Simulation summary

Within PET-OMat-S (machine-learned potential), zinc-blende FeN (remark: without LO-TO splitting) is found to have a highest zone-center phonon of 608 cm⁻¹.